DFT results

Formula	System	Method	Remark	Common logarithm of the net per-site reaction rate in s⁻¹ at 250 °C, competition from other reactions ignored	Common logarithm of the net per-site reaction rate in s⁻¹ at 400 °C, competition from other reactions ignored	Common logarithm of the net per-site reaction rate in s⁻¹ at 550 °C, competition from other reactions ignored
non-crystalline SiO2 with 4.1 surface OH groups per square nanometer	reaction [CH3O3S]* + MoO2Cl2 → Cl* + [CH3O3S]MoO2Cl at a full inhibitor layer of methanesulfonic acid (bound by MeSO3H + OH* → CH3SO3* + H2O; 3.4 per nm²), 1.45 nm² cell, gas at 10 Pa	transition-state theory on optB88-vdW//r2SCAN+rVV10	not checked against measurements; an unconfirmed saddle; one patch of a glass that a learned potential made; the slab has a lower form; with estimated vibrations	-10.0	-7.8	-6.4